PbCd5Se6 (C2/m) by HSE -> calculated electronic band gap 0.60 eV
hafnium silicate (I41/amd) by MS1 -> formation enthalpy -3.30 eV atom⁻¹ [expt.: formation enthalpy = -2050.6 kJ/mol (hafnon (zircon structure), 298 K, drop solution calorimetry)]